kochkarite (PbBi4Te7) (P-3m1), -1.5% biaxial strain in the (0001) plane by PET-OMAD-S+D3(BJ) (machine-learned potential) -> strain-induced change in total energy 2.018 meV per atom, direction-averaged in-plane stress σ_ip (positive for tension) -0.739 GPa
NiSi2 (Fm-3m), -1.6% uniaxial strain along [001] by GFN1-xTB (tight binding) -> strain-induced change in total energy -0.048 meV per atom, uniaxial stress (+ tensile, − compressive) -0.040 GPa
Zn3PSb (#25), +2.4% biaxial strain in the (001) plane by MACE-MPA-0 (machine-learned potential) -> strain-induced change in total energy 3.468 meV per atom, direction-averaged in-plane stress σ_ip (positive for tension) 1.014 GPa
AlScN2 (#166), +1% biaxial strain in the (11-20) plane by PET-OMat-S (machine-learned potential) -> strain-induced change in total energy 2.927 meV per atom, direction-averaged in-plane stress σ_ip (positive for tension) 4.732 GPa
δ-Al3Pd2 (#164), +3% biaxial strain in the (11-20) plane, other dimensions held by PBEsol (remark: doubtful) -> strain-induced change in total energy 26.77 meV per atom
Ta2O5 (#55), +1.2% biaxial strain in the (010) plane by LDA -> strain-induced change in total energy 0.604 meV per atom, direction-averaged in-plane stress σ_ip (positive for tension) 0.726 GPa
HfN (#194), +1% biaxial strain in the (0001) plane by PW91 (remark: doubtful: it includes the strain energy of another functional's geometry) -> strain-induced change in total energy -3.971 meV per atom
NbLa3O7 (#63), +3% biaxial strain in the (001) plane by PET-OMat-S+D3(BJ) (machine-learned potential) -> strain-induced change in total energy 19.64 meV per atom, direction-averaged in-plane stress σ_ip (positive for tension) 6.661 GPa
Ti3Zr2N5 (#166), +4.5% shear strain between [0001] and [1-100] by PET-MAD-S 1.6 (machine-learned potential) -> strain-induced change in total energy 12.29 meV per atom, stress in shear 8.352 GPa
CdMgNF (#156), +3% biaxial strain in the (0001) plane by PET-OMat-S (machine-learned potential) -> strain-induced change in total energy 9.467 meV per atom, direction-averaged in-plane stress σ_ip (positive for tension) 2.952 GPa
Ti3La4O12 (#148), -2.25% biaxial strain in the (0001) plane, other dimensions held by PBEsol -> strain-induced change in total energy 17.69 meV per atom, direction-averaged in-plane stress σ_ip (positive for tension) -10.53 GPa
CdSiMoO6 (#149), +2.4% uniaxial strain along [1-100] by BLYP -> strain-induced change in total energy 3.587 meV per atom, uniaxial stress (+ tensile, − compressive) 3.948 GPa